First-principles data

Compound  Symmetry  System  Method  Result
zircon-type bismuth vanadium tetraoxide  -  substitutional phosphorus on the bismuth site, 1 in every 6 substituted  HSE06  calculated largest energy gap near the Fermi level 2.973 eV; calculated energy gap between occupied and unoccupied states 2.973 eV
tetragonal Ca4YSe5  I4/mmm  -  PET-MAD-S 1.6 (machine-learned potential)  lowest zone-centre optic mode frequency (negative when imaginary) 50.48 1/cm
NiAu4  I4/m  (110) surface, 8.9 Å film  MACE-MPA-0 (machine-learned potential)  surface energy 1.00 J m-2
Sn3S3Se2Te  Cm  sheet, 1 layer  HSE06+D3  cleavage energy E_cl 0.22 J m-2